Calculated properties

compound & symmetry & functional & E$_f$ [eV/atom] \\
\hline
CsBiO$_3$ & Fd-3m & r2SCAN+rVV10 & -1.2 \\